Simulation summary

Crystal, Space group, Case, Method, Remark, Electron band mass [m₀]
PdBaS2, Cmcm, "-3% (001) biaxial strain, out-of-plane dimension fixed", r2SCAN meta-GGA, -, 0.54
hexagonal La2O3, -, -, DFT-LDA, doubtful, 1.27